First-principles data

PET-OMat-S (machine-learned potential) gives a B19 MoRh(100) slab (8.8 Å thick layer) a surface energy per unit area of 2.2 J/m².
HSE06 predicts that an orthorhombic Zr2ZnN(100) slab (space group Cmcm) (8.1 Å thick layer) (remark: doubtful: it includes the strain energy of another functional's geometry) has a surface energy per unit area of 2.2 J/m².